With r2SCAN, we obtain for CaRh2B2 (Fddd) (r2SCAN structure, axes a < b < c) a Sharvin conductance per unit area through the (111) plane of 0.195 ×10¹⁵ S/m².
Calculations on the electron-induced ion-pair dissociation of gaseous FeBr2(CO) into CO⁺ and FeBr2⁻ with ωB97M-V//ωB97X-D3(BJ) (remark: not checked against measurements) yield a thermodynamic threshold energy at 0 K of 12.44 eV.
Calculations on hydrolytic cleavage of the silicon–oxygen bond of the SiO2 model compound Si(OH)2F-OSi(OH)3 by H3O⁺ in aqueous acid (3 further explicit waters, etchant at 1 mol/L, associative path) with DLPNO-CCSD(T)/CBS//B3LYP-D4 plus ωB97M-V/SMD solvation (remark: this method missed its lab check; the change with temperature is unreliable; probably too high, as the hydronium must stay beside the bond) yield a base-10 logarithm of the per-bond Eyring rate in s⁻¹ at 80 °C and an etchant concentration of 1 mol L⁻¹ of -2.7 and a base-10 logarithm of the per-bond Eyring rate in s⁻¹ at 160 °C and an etchant concentration of 1 mol L⁻¹ of -2.1.
With HSE06, we obtain for Pca2_1 HfO2:(Gd,Si) with 6.25% Gd and 3.12% Si on the cation sublattice and 1.56% charge-compensating V_O on the O sublattice (stress-free, one quasi-random Hf29Gd2SiO63 cell) (remark: not checked against measurements) an a-axis lattice constant of 5.260 angstrom, a lattice parameter b of 5.060 angstrom and a unit-cell edge c of 5.089 angstrom.
With r²SCAN + T-matrix and Boltzmann transport, we obtain for Fe on In's site in bixbyite In2O3 (Ia-3) (S6-symmetric In site, neutral, 5 unpaired electrons, 1e20 defects/cm³) (remark: this method missed its lab check; leaves out scattering by the defect's spin or reorientation) a lattice thermal conductivity at 300 K with defect scattering from the mass difference only of 13.1 W/mK and a lattice thermal conductivity κ_L at 300 K including only the force-constant perturbation of the defect of 13.2 W/mK.
With optB88-vdW//r²SCAN+rVV10, we obtain for the reaction Mo(MeCp)(CO)2(NO) → Mo(MeCp)(CO)2(NO)* (between the inhibitors; Mo(MeCp)(CO)2(NO) = dicarbonyl(methylcyclopentadienyl)(nitrosyl)molybdenum) at a full inhibitor layer of (dimethylamino)trimethylsilane (bound by SiMe3(NMe2) → SiC5H14N* + ½ H2; 2.0 per nm²) on clean Mo(110) surface (1.54 nm² cell) (remark: not checked against measurements; the inhibitors move aside, over an unknown barrier) an energy of the adsorbed products relative to the separated reactants of -5.03 eV.
Calculations on the Si(NH2)2(OH)-NHSiH3 + H2O reaction in aqueous solution (H2PO4⁻-assisted Si–N cleavage, silicon nitride cluster model) (3 further explicit waters, etchant at 1 mol/L, associative path) with ωB97M-V/SMD//B3LYP-D4 (remark: this method missed its lab check) yield a ΔG_RC relative to isolated reactants (T = 25 °C) of 7.0 kJ mol⁻¹, a ΔG_TS1 relative to the sum of the isolated reactants (Si–O bond making, T = 25 °C) of 27.5 kJ mol⁻¹, a Gibbs energy change from the separated reactants to the first intermediate (adduct) at 25 °C of -31.2 kJ mol⁻¹, a ΔG(TS2, 2 H transfers) vs. separated reactants at 25 °C of 7.7 kJ mol⁻¹, a Gibbs energy ΔG of the 2nd intermediate (addition complex) relative to the infinitely separated reactants at 25 °C of -35.8 kJ mol⁻¹ and a relative Gibbs energy of the third transition state (Si-O bond formation, 25 °C, separated reactants = 0) of 4.2 kJ mol⁻¹.
Calculations on SOCl2 adsorbed on the clean Ru(0001) surface (coverage 0.99 per nm², reacted: split into SO (on Ru) and 2 × Cl (on Ru), 2 S-Cl bonds opened) with r²SCAN+rVV10 yield a summed Bader charge over the original adsorbate atoms of -1.58 e and a Δφ upon adsorption of 0.06 eV.